{"compound": "dissociative electron ionisation of an isolated IrO2H2 molecule giving neutral IrO2H, H⁺ and 2 outgoing electrons", "method": "PBE0-D3(BJ)//ωB97X-D3(BJ)", "remark": "not checked against measurements", "thermochemical threshold energy at 0 K [eV]": 15.53}
{"compound": "short-circuited Pd(110)/wurtzite AlN(0001)/Pd(110) capacitor", "system": "8-cation-plane slab, fcc Pd epitaxially strained to the slab, atomically abrupt contacts, no domain walls", "method": "TASK on r2SCAN+rVV10 geometries", "remark": "not checked against measurements", "out-of-plane electric field in the film (negative if it opposes the polarization) [MV/cm]": -5.6}
{"compound": "N2H4* + Cl* -> NH2NH* + HCl* on Rh (211)", "method": "harmonic transition-state theory on RPBE//rev-vdW-DF2", "remark": "freeing the products takes more than this barrier; a reactant or product has no intact minimum", "log10 of the forward rate constant in s⁻¹ (200 °C, per site at unit coverages)": 0.1, "log10 of the forward rate constant in s⁻¹ (300 °C, per site at unit coverages)": 2.6, "log10 of the forward rate constant in s⁻¹ (400 °C, per site at unit coverages)": 4.3}
{"compound": "methylated a-SiO2 representing SiOCH, with surface densities of 2.8 nm⁻² for Si-CH3 and 1.4 nm⁻² for OH", "system": "reaction O-H* + HfI4 → O-HfI3* + HI, 10 Pa gas pressure, 1.45 nm² cell", "method": "transition-state theory on optB88-vdW//r2SCAN+rVV10", "remark": "r2SCAN+rVV10 missed its lab check on sticking probabilities; one patch of a glass that a learned potential made; the slab may have a lower form", "Arrhenius activation energy of the reaction from the adsorbed state (250 °C) [eV]": 0.32, "log10 of the rate constant of the reaction from the adsorbed state in s⁻¹ (250 °C)": 9.5, "log10 of the reverse rate constant in s⁻¹ (250 °C)": 7.1, "log10 of the reaction probability per collision (250 °C)": -0.1}
{"compound": "pristine Ru(0001)", "system": "Cl atom (bonded to W) of intact adsorbed WCl5, coverage 0.99 × 10¹⁴ cm⁻²", "method": "PBEsol ΔSCF on r2SCAN+rVV10 geometries", "remark": "not checked against measurements; at best metastable, as a reacted form is lower; a charge-transfer final state, so the main line may lie higher", "core-level Cl 2p3/2 binding-energy shift (relative to Cl bonded to H in gaseous HCl, after adding the adsorbate-free surface's work function) [eV]": -4.50}
{"compound": "O vacancy in an a-HfO2 stack contacted on both sides by TiN(001) electrodes", "system": "distance to the outermost electrode plane 4.3 Å, interface 2, in am-HfO2, coordination 3 Hf, sheet density 8.6×10¹³ cm⁻²", "method": "HSE06 hybrid DFT", "remark": "one site in one model; not checked against measurements", "formation energy at the electrode's Fermi level (against O2 molecules) [eV]": 6.39, "scavenging energy to move this site's O into the electrode (negative if favourable) (between the electrode's inner atoms) [eV]": 8.05, "scavenging energy to move this site's O into the electrode (negative if favourable) (in a vacancy of N that the electrode already has) [eV]": 2.36, "energy to move this site's O to the nearer interface (negative if favourable) [eV]": 1.91}
{"compound": "hydroxylated monoclinic ZrO2(-111), with 4.5 bridging OH per nm²", "system": "reaction OH* + AcOH → OAc* + H2O (AcOH = acetic acid), 1.33 nm² cell", "method": "optB88-vdW//r2SCAN+rVV10", "remark": "not checked against measurements; the product isn't quite the equation's", "reaction energy (from the separated reactants to the adsorbed products) [eV]": -1.59, "reaction energy (from the separated reactants to the separated products) [eV]": -1.07}
{"compound": "an O vacancy holding two H in amorphous In-Ga oxide (In:Ga = 1:2)", "system": "mean over sites", "method": "HISS + transition-state theory with r2SCAN prefactors", "remark": "a learned potential made the glass; not checked against measurements; a larger cell would probably lower r2SCAN's barrier at some sites", "log10 of the lowest-barrier hop's rate per second (charge 0, from two H on metals to one H on metal and a hydroxyl, at 100 °C)": -6.5, "log10 of the lowest-barrier hop's rate per second (charge 0, from two H on metals to one H on metal and a hydroxyl, at 250 °C)": -0.9, "log10 of the lowest-barrier hop's rate per second (charge 0, from two H on metals to one H on metal and a hydroxyl, at 400 °C)": 2.3}
{"compound": "Pbcn Hf0.5Zr0.5O2 (100) slab in vacuum (6 cation layers)", "system": "indices defined for lattice constants 4.9, 5.7, 5.2 Å, hafnium and zirconium occupying alternate planes, double-sided adsorption with 1 H2O per side in a 30 Å² cell", "method": "HSE06 on r2SCAN+rVV10 geometries", "remark": "the same calculation in r2SCAN+rVV10 missed its lab check", "surface energy (mean of both faces, relative to the crystal and free H2O at 0 K) [J/m2]": 0.91, "energy change from the bare film (per H2O taken up, negative if favorable) [eV]": -1.790}
{"compound": "hydroxylated α-Al2O3(0001), with 15.3 bridging OH per nm²", "system": "O atom (bonded to C and Hf; accepting an H bond from O; one of 4 alike) of intact adsorbed Hf(OEt)4, coverage 0.73 per nm²", "method": "r2SCAN ΔSCF on r2SCAN+rVV10 geometries", "remark": "not checked against measurements", "core-level O 1s binding-energy shift (relative to O bonded to C and Hf in gaseous Hf(OEt)4) [eV]": -0.77, "initial-state part of the O 1s shift (relative to O bonded to C and Hf in gaseous Hf(OEt)4) [eV]": 0.11, "final-state (screening) part of the O 1s shift (relative to O bonded to C and Hf in gaseous Hf(OEt)4) [eV]": -0.88}
{"compound": "Si", "system": "B-F pair (B_{Si}–F_{i}), q = 0", "method": "r2SCAN meta-GGA", "remark": "such values missed their lab check; one k-point can split like atoms by about 0.3 eV; the frozen core may make Si's shifts 10 to 20% too large", "initial-state Si 2p binding-energy shift from the perfect crystal (mean over 2 atoms 4.5 Å from the defect's centre) [eV]": -0.08, "initial-state Si 2p binding-energy shift from the perfect crystal (one atom 4.6 Å from the defect's centre) [eV]": 0.10, "initial-state Si 2p binding-energy shift from the perfect crystal (one atom 4.7 Å from the defect's centre) [eV]": 0.07, "initial-state Si 2p binding-energy shift from the perfect crystal (one atom 4.8 Å from the defect's centre, the lower in value of 2 sorts there) [eV]": -0.08, "initial-state Si 2p binding-energy shift from the perfect crystal (mean over 2 atoms 4.8 Å from the defect's centre, the higher in value of 2 sorts there) [eV]": 0.14, "initial-state Si 2p binding-energy shift from the perfect crystal (one atom 5.2 Å from the defect's centre) [eV]": -0.13}
{"compound": "gas-phase oxidative addition Ir(MeCp) + Si2H6 → Ir(MeCp)(SiH3)2", "method": "ωB97X-D3(BJ)", "Hirshfeld charge on the Ir in the product [e]": 0.06}
{"compound": "gas-phase reaction Sn(OiPr)2 → Sn(OH)(OiPr) + propene", "method": "transition-state theory on ωB97M(2)//PBE0-D3(BJ)", "remark": "not checked against measurements", "log10 of the high-pressure rate constant in s⁻¹ (200 °C)": -14.4, "log10 of the high-pressure rate constant in s⁻¹ (300 °C)": -9.4, "log10 of the high-pressure rate constant in s⁻¹ (400 °C)": -5.9}
{"compound": "anatase TiO2 with 2 B for Ti and 1 O vacancy in 12 formula units", "system": "lowest arrangement found, stress-free, space group P1", "method": "DFT (PBEsol)", "remark": "not checked against measurements", "lowest zone-center optical phonon (35-atom cell, no LO-TO splitting) [cm-1]": 89, "highest zone-center optical phonon (35-atom cell, no LO-TO splitting) [cm-1]": 1352}
{"compound": "low-density amorphous structure of InGaZnO4 at 5.53 grams per cubic centimetre", "system": "O atom (bonded to 3 In; to 3 In and 1 Zn without the defect; 2.61 Å from the defect) at an O vacancy (charge +2; the missing O was bonded to 2 In and 1 Ga; nearest metals In at 2.5 Å, Ga at 3.0 Å, In at 3.0 Å, Zn at 3.1 Å and In at 3.3 Å)", "method": "HSE06 on r2SCAN geometries", "remark": "such values missed their lab check; a learned potential made the glass", "quadrupole coupling C_Q of ¹⁷O [MHz]": 6.79}
{"compound": "gaseous Sn(OtBu)2⁻", "system": "doublet, anion of: bis(tert-butoxo)tin", "method": "ωB97X-D3(BJ)", "zero-point energy [eV]": 6.801}
{"compound": "an isolated pair of neutral Co and Bi atoms", "system": "lowest electronic state found, relative to the separate atoms", "method": "scalar-relativistic PBE0", "remark": "not checked against measurements; lacks spin-orbit coupling, which matters here", "interaction energy (1 Å apart) [eV]": 195.1, "interaction energy (1.1 Å apart) [eV]": 125.1, "interaction energy (1.2 Å apart) [eV]": 79.78, "interaction energy (1.3 Å apart) [eV]": 51.43, "interaction energy (1.4 Å apart) [eV]": 33.61, "interaction energy (1.5 Å apart) [eV]": 21.33}
{"compound": "GaN(0001), with three F for every four top Ga atoms", "system": "surface Ga atom (bonded to 3 N and 2 F; 1.8 Å below the surface's top heavy atom; one of 3 alike)", "method": "r2SCAN ΔSCF on r2SCAN+rVV10 geometries", "remark": "its lab check passed, but had no case like this; the slab has an unscreened polarization field; its calibration, in a metal, may not carry over", "core-level Ga 2p3/2 binding energy (from the vacuum level, calibrated to one measured line) [eV]": 1124.84}
{"compound": "aqueous cleavage of the Ge-S bond of Ge(OH)3-SGeH3 (a cluster model of sulfur-passivated germanium) by HF2⁻", "system": "3 extra explicit H2O, [etchant] = 1 M, associative pathway", "method": "r2SCAN-D4/SMD//B3LYP-D4", "remark": "this method missed its lab check", "Gibbs energy of the reactant complex relative to the separated reactants (25 °C) [kJ/mol]": -4.4, "Gibbs energy of the first transition state relative to the separated reactants (Ge-F forms, 25 °C) [kJ/mol]": 35.9, "Gibbs energy of the intermediate relative to the separated reactants (adduct, 25 °C) [kJ/mol]": 13.5, "Gibbs energy of the second transition state relative to the separated reactants (Ge-S breaks, 25 °C) [kJ/mol]": 49.9, "Gibbs energy of the product complex relative to the separated reactants (25 °C) [kJ/mol]": 2.9}
{"compound": "structurally amorphous Ta36Al24N40", "system": "melt-quenched, frozen ions", "method": "r2SCAN + Kubo-Greenwood on PBEsol geometries", "remark": "this method missed its lab check on glasses; the true value may be far higher, owing to localization; a learned potential made the glass", "residual resistivity [μΩ cm]": 378}
{"compound": "pristine Al(111)", "system": "Hf atom (in C6H18HfN3; bonded to 3 N, and to 3 Al of the surface) of the adsorbed product of the step Hf(NMe2)4 → Hf(NMe2)3* + NMe2*, coverage 0.91 × 10¹⁴ cm⁻²", "method": "r2SCAN ΔSCF on r2SCAN+rVV10 geometries", "remark": "its lab check passed, but had no case like this; its calibration, in a metal, may not carry over; the product may have lower forms; less sure for a transition metal in a compound", "core-level Hf 4f7/2 binding energy (from the Fermi level, calibrated to one measured line) [eV]": 15.35}
{"compound": "amorphous mixed oxide of indium, gallium and zinc in the atomic proportions 2:2:1", "system": "O atom (bonded to 2 In and 1 Ga at 1.86 to 2.13 Å), melt-quench model no. 5, without defects", "method": "r2SCAN meta-GGA", "remark": "such values missed their lab check; a learned potential made the glass", "quadrupole coupling C_Q of ¹⁷O [MHz]": 4.04, "field-gradient asymmetry η": 0.83}
{"compound": "reaction Mo(N(CH3)2)3(NH2)* → Mo(HN(CH3)2)(N(CH3)2)2(NH)* on Mo/N-terminated β-Mo2N(001)", "method": "r2SCAN+rVV10//rev-vdW-DF2", "remark": "this method puts whole depositions too far uphill", "reaction energy (each species adsorbed separately) [eV]": -0.08}
{"compound": "reaction Ir(acac)* + O* → Ir(CH3C(O)CC(CH3)O)* + OH* on Ir(211)", "system": "acac: acetylacetonate", "method": "rev-vdW-DF2", "remark": "this method puts whole depositions too far uphill", "reaction energy (each species adsorbed separately) [eV]": -0.06}